Compound; Symmetry; Case; Functional; Remark; Result
Ta(NMe2)5 adsorbed on Si(100)-(2×1), with one OH and one H on each dimer, and every OH on the same side of the row; -; coverage 0.85 per nm², intact; rev-vdW-DF2//r2SCAN+rVV10; not checked against measurements; electronic adsorption energy ΔE_ads, exothermic negative -0.77 eV
vacuum-separated ZrO2 (-101) slab containing 8 cation layers and constructed from the monoclinic structure (space group P21/c); -; with 1 H2O taken up on each face per 35 Å² cell; r2SCAN+rVV10; "not checked against measurements; sensitive to the arrangement of H; the k-mesh can miss a band edge"; electron affinity E_vac − EC (bulk EC, avg. of both faces) 2.84 eV
2H-tungsten disulfide; P63/mmc, #194; cadmium substituting for tungsten (CdW); DD-RSH-CAM; -; "shortest Cd–S bond length, q = 0 2.58 Å; off-centre displacement of the Cd atom at charge 0 0.12 Å; shortest Cd–S bond length, q = -1 2.58 Å; off-centre displacement of the Cd atom at charge -1 0.07 Å"
cubic TaC (tantalum carbide); Fm-3m, #225; H randomly substituted for C, 2.9 per 100 lattice sites, or 6% of the C sites; LDA on PBEsol geometries; -; N(EF) 0.31 states/(eV atom)